Calculated properties

We ran r2SCAN+SOC on Ti on the Zr site (TiZr) (14-fold site) in tetragonal Zr3Pt5 [P4/mmm] (1/12 substitution) (remark: doubtful: it includes the strain energy of another functional's geometry) and found that its substitution energy is 0.46 eV. We ran HSE06 on tetragonal WIrRhAl [I4/mmm] and found that its heat of formation is -0.77 eV atom⁻¹. We ran HSE06 on a (001) slab of orthorhombic TaV5W6 [Immm] (slab thickness = 19.6 Å) and found that its calculated band-gap energy is 0.00 eV. When tetragonal ordered In0.4Al0.6Sb [I-4m2] is calculated with PET-MAD-S 1.6 (machine-learned potential), the elastic stiffness coefficient c44 is 31.26 GPa, the Poisson's ratio from the Hill-averaged bulk and shear moduli is 0.287, the empirical Vickers hardness estimate is 3.544 GPa, the longitudinal sound velocity vl (polycrystalline) is 4.030 km/s, the S-wave velocity of the polycrystalline material is 2.204 km/s and the Debye temperature from elastic constants is 231.4 K. We ran HSE12s on a (001) slab of orthorhombic ScPdIn2 [Cmcm] (slab thickness = 14.5 Å) and found that its electron work function is 4.03 eV. We ran MS-PBEl on O on the C site (OC) (next to 6 Zr) in trigonal ZrTaCSn [P-3m1] (1/8 substitution) (remark: doubtful: it includes the strain energy of another functional's geometry) and found that its substitution energy is -2.46 eV. We ran PET-OMat-S (machine-learned potential) on triclinic Al3Sc6In2GaN12 [P-1] and found that its S-wave velocity of the polycrystalline material is 4.686 km/s and its Debye temperature from elastic constants is 699.4 K. We ran r²SCAN on a slab cut parallel to the (010) plane of TaIr2 (thickness ~12 Å, Rh replacing the outermost Ir atoms) and found that its electron work function is 4.74 eV.